Computed values

crystal  system  functional  remark  result
Ge-N bond-breaking reaction in wet etching of an oxidized germanium nitride surface (modeled as the cluster GeF3-NHGe(OH)3) by aqueous OH⁻  3 extra explicit H2O, [etchant] = 1 M, associative pathway  ωB97M-V/C-PCM//B3LYP-D4  this method missed its lab check  relative Gibbs energy of transition state 5 (Ge–N scission, 25 °C, separated reactants = 0) -117.9 kJ/mol; Gibbs free energy of the product complex relative to the separated reactants at 25 °C -122.1 kJ/mol
splitting of the germanium–oxygen bond of Ge(OH)F2-OSiH3, a cluster mimicking the oxide formed from SiGe, by a water molecule in aqueous solution  3 additional explicit water molecules, pure water, associative mechanism  r2SCAN-D4/SMD//B3LYP-D4  this method missed its lab check  relative Gibbs energy of transition state 5 (Ge–O scission, 25 °C, separated reactants = 0) 5.3 kJ/mol; Gibbs free energy of the product complex relative to the separated reactants at 25 °C -13.5 kJ/mol
aqueous Si-O scission with OH⁻ as the etching species (Si(OSiH3)F2-OSiH3 cluster for SiO2)  6 extra explicit H2O, [etchant] = 1 M, associative pathway  ωB97M-V/SMD//B3LYP-D4  this method missed its lab check; in ωB97M-V/SMD it lies below a neighboring minimum, so is no barrier from that side  relative Gibbs energy of transition state 5 (Si–O scission, 25 °C, separated reactants = 0) 0.4 kJ/mol